Computed values

HF₂⁻ attack on a Si(OSiH₃)F₂-OSiH₃ cluster representing SiO₂ with Si–O bond rupture in aqueous medium, 1 further explicit water, etchant at 1 mol/L, a second alternative to the lowest path found, associative path by LC-ωPBE-D3(BJ)/SMD//B3LYP-D4 (remark: this method missed its lab check; with so few waters the barrier may be far off) → Gibbs free energy of activation ΔG‡ at 25 °C for the greatest climb from the reactants or any previously reached minimum 52.4 kJ mol⁻¹
a-In-Zn-O (cation ratio In:Zn = 1:5), Zn atom (bonded to 4 O; 3.63 Å from the defect) at an O vacancy (charge +2; the missing O was bonded to 3 In and 1 Zn; nearest metals In at 2.3 Å, In at 2.4 Å, In at 2.7 Å, Zn at 2.8 Å and Zn at 3.2 Å) by LAK on r²SCAN geometries (remark: such values missed their lab check; a learned potential made the glass; the sign means little, as η is near 1) → electric quadrupole interaction constant C_Q(⁶⁷Zn) -10.9 MHz
amorphous InGaZnO₄ with a surface OH density of 6.9 nm⁻², C atom (in C12H33HfN4; bonded to 3 H and N; one of 4 alike) of reacted Hf(NEtMe)4 (turned into C12H33HfN4 (with H from the slab, on Ga and O)), coverage 0.43 per nm² by r²SCAN+rVV10 (remark: one small patch, and a learned potential made the glass; the surface is metastable, as it has a lower form; other products may be lower) → minimum C–H bond length 1.09 Å, maximum C–H bond length 1.10 Å, internuclear distance of the carbon-nitrogen bond 1.45 Å, height h above the top non-H atom of the adsorbate-free slab 2.3 Å
cobalt diffusion along the coincidence-site-lattice interface between iridium (111) and titanium-terminated TiN(111), matched at 16:13 surface cells, rotated by 13.9°, TiN strained by 0.8% and 0.8% by GGA-PBEsol (remark: the same calculation in r2SCAN missed its lab check; an idealized interface) → relative stability of substitutional Co (energy above the lowest-energy Co state there) 0.00 eV, energy difference between the substitutional Co–vacancy pair on Ir sites and the most stable state of Co there 1.49 eV
interstitial Si in amorphous TaB₂, relaxed from the largest voids, mean over sites by r2SCAN meta-GGA (remark: a learned potential made the glass) → Bader charge of Si at the saddle point of the lowest-barrier hop 0.63 e, volume of the Bader basin of Si at the easiest hop's saddle 11.5 Å^3, local magnetic moment of Si at the transition state of the lowest-barrier jump 0 μ_B, nearest-neighbor distance of Si at the saddle point of the lowest-barrier hop 2.02 Å
atomic Cl adsorbed on Al/Cu-terminated η2-CuAl(001) (axes b < c < a) by RPBE//rev-vdW-DF2 (remark: the same calculation in rev-vdW-DF2 missed its lab check) → adsorption energy, with more negative values meaning stronger binding -3.71 eV, formation energy referenced to gas-phase HCl and H₂ -1.51 eV
Zn_5 cluster on Ru(0001) fully covered with H occupying the fcc hollow sites, lowest form found, unreacted with the surface by r²SCAN+rVV10 (remark: this method missed its lab check; a larger cell may hold a lower, longer shape) → energy gain per atom on clustering of isolated adatoms (positive if clustering is favorable) 0.54 eV, adatom detachment energy (one atom, final state an isolated adatom) 0.69 eV, formation energy per atom with respect to bulk metal 0.44 eV, binding energy per atom relative to free atoms (positive = bound) 1.25 eV, ΔE of fission into supported clusters of size 3 and 2 0.60 eV
the aqueous cleavage of the Si-N bond of Si(CH3)3-NHSiH3 (a cluster model of SiCN) by HF2⁻ with NH4⁺, 3 further explicit waters, etchant at 1 mol/L, its parts already together, direct path with no adduct by ωB97M-V/SMD//B3LYP-D4 (remark: this method missed its lab check; ωB97M-V's Si-N barriers are far below those from measured etch rates) → contribution of the gas-phase electronic energy to Δ‡G at T = 25 °C 63.6 kJ mol⁻¹, continuum solvation contribution to ΔG‡ at 25 °C -62.6 kJ mol⁻¹, ZPE correction to the activation free energy at 25 °C 12.2 kJ mol⁻¹, thermal enthalpy part of the Gibbs energy barrier at 25 °C 2.1 kJ mol⁻¹, entropic contribution (−TΔS‡) to the Gibbs free energy of activation at 25 °C 47.0 kJ mol⁻¹
clean nickel (111) surface, ordered monolayer of the carboxylic acid C12H25NO2 (R-COOH → RCOO* + ½ H2, R = 11-aminoundecyl), 5.5 molecules per nm², 2 per cell by optB88-vdW on rev-vdW-DF2 geometries (remark: not checked against measurements; noisy by about 0.05 eV) → Φ_bare 5.39 eV
fluorinated monoclinic HfO₂(1̄11) surface with 18.3 F atoms per nm², one impact of a neutral 25 eV Ar atom, incident at 30° from the normal, on a line that passes 1.02 Å from F 1.2 Å above the top and 1.97 Å from F 1.0 Å above the top, slab at 0 K, depths below the host's highest atom, negative above it by r²SCAN molecular dynamics (remark: one trajectory, not a mean) → projectile dNN (t = 33.1 fs) 1.96 Å, projectile dNN (t = 43.4 fs) 1.82 Å, projectile dNN (t = 79.5 fs) 2.49 Å, projectile dNN (t = 95.4 fs) 2.60 Å, projectile dNN (t = 112 fs) 2.78 Å, projectile dNN (t = 145.5 fs) 3.57 Å
Nb in place of one Co atom 0.2 Å below the Al/Co-terminated CoAl(110) surface by rev-vdW-DF2 (remark: this method missed its lab check on pure metals) → reaction energy for substituting Nb for Co, consuming solid Nb and forming ferromagnetic solid Co 1.34 eV, energy of the impurity at this site relative to the same kind of site 4.1 Å deep (negative means more stable here) -1.42 eV
Al8Mo3 [C2/m], interstitial O next to a vacancy of Al, vacancy on the 4i Al site whose nearest neighbor is Al at 2.68 Å, cell with β = 101° by r²SCAN + defect scattering theory (remark: not checked against measurements; only the initial slope, as a whole at.% may add far less; may not be converged with the cell's size) → direction-averaged residual resistivity per atomic percent in the dilute limit 2270 μΩ cm per at.%, specific residual resistivity along the a axis (dilute limit) 1410 μΩ cm per at.%, residual resistivity increase per at.% of defects along [010], dilute limit 3740 μΩ cm per at.%, c-axis residual resistivity per atomic percent in the dilute limit 1830 μΩ cm per at.%